Calculated properties

With r²SCAN+rVV10, we obtain for Pb8Sn4S9BrSe2 (P1) (dopant pair: middle) (remark: doubtful: it includes the strain energy of another functional's geometry) an E(pair) − E(isolated defects) of 0.515 eV.